[transition-state theory on ωB97M-V//r²SCAN+rVV10] amorphous HfO2 with 6.7 OH/nm², reaction O-H* + Hf(OtBu)4 → O-Hf(OtBu)3* + tBuOH (Hf(OtBu)4 = tetrakis(tert-butoxo)hafnium), 2.39 nm² cell, gas at 10 Pa (remark: not checked against measurements; includes a surface proton's move; one patch of a glass that a learned potential made): kB T² d ln k_des/dT for the gaseous product at 250 °C = 0.82 eV, decadic logarithm of the rate constant for release of the gaseous product from the surface in s⁻¹ at 250 °C = 11.2